Computed values

intermetallic CaYAu (F4̄3m, No. 216) / r2SCAN meta-GGA / density 6.16 g/cm³ / cohesive energy 3.71 eV/atom / states at Fermi level 0.997 per eV per atom
LaGeAs (P21/m), no spin / r2SCAN meta-GGA / density 6.21 g/cm³ / cohesive energy 4.63 eV/atom / states at Fermi level 0.13 per eV per atom
PbZrSi₂O₈ (P2/c, No. 13) / r²SCAN+rVV10 / density 5.22 g/cm³ / cohesive energy 5.86 eV/atom
barium gadolinium oxide (Ba₃Gd₄O₉) (R3, No. 146) / r2SCAN meta-GGA / density 6.94 g/cm³ / energy above competing phases 33 meV/atom / cohesive energy 6.34 eV/atom